{"compound": "orthorhombic CdHg3S4", "space_group": "Pmn21", "system": "substitutional lithium impurity at the cadmium site (Li(Cd))", "method": "HSE06 hybrid DFT", "transition level ε(+1/-1) measured from the VBM [eV]": 0.35, "transition level ε(+1/-1) measured down from the CBM [eV]": 0.54}